First-principles data

## interstitial S in the subsurface of Si-terminated PtSi(011), axes b < a < c, 1.3 S atoms/nm², most stable site up to 2.37 Å deep
RPBE on rescaled rev-vdW-DF2 geometries results
remark: the same calculation in rev-vdW-DF2 missed its lab check on pure metals; a host atom moved far off its site; metastable, as a structure with a displaced host atom lies lower
energy of absorption of sulfur with respect to gaseous H2S minus H2 (negative when exothermic): 3.37 eV
energy relative to the S adatom: 3.97 eV

## interstitial S in the subsurface of Si-terminated TaSi2(10-12), 1.0 S atoms/nm², most stable site 2.15 to 4.3 Å deep
RPBE on rescaled rev-vdW-DF2 geometries results
remark: the same calculation in rev-vdW-DF2 missed its lab check on pure metals; a host atom moved far off its site; metastable, as a structure with a displaced host atom lies over 1 eV lower
energy of absorption of sulfur with respect to gaseous H2S minus H2 (negative when exothermic): 4.74 eV
energy relative to the S adatom: 6.44 eV

## subsurface interstitial B under the Rh(110) surface, 1.6 B atoms/nm², most stable site 2.15 to 4.3 Å deep
r²SCAN+rVV10 on rescaled rev-vdW-DF2 geometries results
remark: the same calculation in rev-vdW-DF2 missed its lab check on pure metals
solution energy of boron with respect to gaseous BH3 less 3/2 H2 (exothermic negative): -1.07 eV
energy relative to the B adatom: 0.83 eV

## Si absorbed interstitially just under the (100) surface of Cu, 1.7 Si atoms/nm², most stable site 2.15 to 4.3 Å deep
r²SCAN+rVV10 on rescaled rev-vdW-DF2 geometries results
remark: the same calculation in rev-vdW-DF2 missed its lab check on pure metals; metastable, as a structure with a displaced host atom lies over 1 eV lower
absorption energy (Si taken from solid Si, negative if exothermic): 2.78 eV
energy relative to the Si adatom: 2.83 eV

## B absorbed interstitially just beneath the TiSi(210) surface with Si/Ti termination, axes b < c < a, 1.0 B atoms/nm², most stable site up to 2.15 Å deep
r²SCAN+rVV10 on rescaled rev-vdW-DF2 geometries results
remark: the same calculation in rev-vdW-DF2 missed its lab check on pure metals; run without spin, though it may be magnetic; a host atom moved far off its site
solution energy of boron with respect to gaseous BH3 less 3/2 H2 (exothermic negative): -0.99 eV
energy relative to the B adatom: -1.60 eV

## subsurface interstitial Cl under the Si-terminated IrSi(011) surface, axes b < a < c, 1.3 Cl atoms/nm², most stable site up to 2.15 Å deep
RPBE on rescaled rev-vdW-DF2 geometries results
remark: the same calculation in rev-vdW-DF2 missed its lab check on pure metals; a host atom moved far off its site; metastable, as a structure with a displaced host atom lies over 1 eV lower
formation energy of absorbed chlorine from HCl(g) with ½ H2(g) as byproduct (negative means exothermic): 5.66 eV
energy relative to the Cl adatom: 6.73 eV

## F absorbed interstitially just under the (110) surface of Nb, 1.6 F atoms/nm², most stable site 2.15 to 4.3 Å deep
r²SCAN+rVV10 on rescaled rev-vdW-DF2 geometries results
remark: the same calculation in rev-vdW-DF2 missed its lab check on pure metals
formation energy of absorbed fluorine from HF(g) with ½ H2(g) as byproduct (negative means exothermic): 0.37 eV
energy relative to the F adatom: 2.70 eV

## subsurface interstitial F under the Si/Ti-terminated Ti5Si3(0001) surface, 2.1 F atoms/nm², most stable site up to 2.15 Å deep
RPBE on rescaled rev-vdW-DF2 geometries results
remark: the same calculation in rev-vdW-DF2 missed its lab check on pure metals; not fully relaxed
formation energy of absorbed fluorine from HF(g) with ½ H2(g) as byproduct (negative means exothermic): -0.55 eV